Crystal; Space group; Theory; Result
monoclinic NaPbVO4; P2_1/m; r2SCAN+rVV10; formation energy per atom -2.2 eV per atom
A15 Ta3Ge; -; DFT (r2SCAN); cell volume per atom 17 Å^3/atom